According to GGA-PBE, the (100) surface of PtCuAl4 [I422] (6.1 Å film) has a surface energy of 1.31 J/m². At the DFT-LDA level, the (001) CaZnF4 surface [I4_1/a, #88] (5.6 Å thin film) (remark: doubtful: it includes the strain energy of another functional's geometry) shows a surface energy of 0.68 J/m². According to GGA-PBEsol, the (010) Ta2VC3 surface [C2/c, #15] (9.3 Å thin film) has a surface energy of 3.32 J/m². At the DFT-LDA level, the (10-10) 6H-ZnS surface [P6_3mc, #186] (11.1 Å thin film) (remark: doubtful: it includes the strain energy of another functional's geometry) shows a surface energy of 1.07 J/m².